First-principles data

- tetragonal NaInO (space group P4/mmm), +1% biaxial strain in the (001) plane, other dimensions held: r²SCAN calculated band gap 0.00 eV
- zinc-blende GaP (space group F-43m): PET-MAD-S 1.6 (machine-learned potential) transverse speed of sound in a polycrystal 3.467 km/s, elastic Debye temperature 420.0 K; vs measured: transverse speed of sound 3.75 km/s, Debye temperature 446 K (300 K)